bare monoclinic-phase HfO2 (-111) substrate, N atom (bonded to 2 H and N, and to Hf of the surface; donating an H bond to O) of intact adsorbed N2H4, coverage = 0.76/nm2 / PBEsol ΔSCF on r2SCAN+rVV10 geometries (remark: its lab check passed, but had no case like this) / core-level N 1s binding energy (from the vacuum level of the adsorbate-free surface, calibrated to one measured line) 406.50 eV
low quartz (silica), carbon–lithium defect pair (C(Si)–Li(i)), charge -1, C1 symmetry, local vibrational mode: the highest of 3, mainly a stretch of O-C / HSE06 at r2SCAN's lattice (remark: its lab check passed, but had no case like this) / harmonic wavenumber 1346 cm-1
ZnF2(110), ligand transfer F* + SiCl4 → Cl* + SiFCl3, which hands Cl to a top Zn atom (originally bonded to 5 F), 1.65 nm² cell / RPBE//r2SCAN+rVV10 (remark: r2SCAN+rVV10 missed its lab check on barriers) / activation barrier (from the adsorbed state) 0.67 eV / transition-state energy (relative to the separated reactants) 1.04 eV / reverse barrier (from the adsorbed products) 0.69 eV / overall barrier (largest rise from any state to a later one, desorption included) 1.04 eV
F⁻-assisted Si–O hydrolysis step in the aqueous etching of SiO2 (modeled by the Si(OH)2F-OSi(OH)3 cluster), extra explicit waters: 3, etchant: 1 M, mechanism: associative / ωB97M-V/SMD//B3LYP-D4 (remark: this method missed its lab check) / gas-phase electronic part of the Gibbs energy barrier at 25 °C 66.7 kJ/mol / continuum solvation part of the Gibbs energy barrier at 25 °C -18.3 kJ/mol / zero-point part of the Gibbs energy barrier at 25 °C 2.1 kJ/mol / thermal enthalpy part of the Gibbs energy barrier at 25 °C -2.8 kJ/mol / entropic (-TΔS) part of the Gibbs energy barrier at 25 °C 6.5 kJ/mol